## CaZn4Se5 (space group #156), (11-20) facet
DFT-r2SCAN results
ionisation energy: 5.6 eV

## In3GaO6 (space group #148), (21-34) facet
DFT-r2SCAN results
ionisation energy: 5.7 eV

## 6H hexagonal perovskite Ba3SrTa2O9, (10-14) facet
DFT-r2SCAN results
ionisation energy: 5.0 eV

## Ba3SrZn2W2O12 (space group R3m), (11-20) surface
DFT-r2SCAN results
ionisation energy: 5.8 eV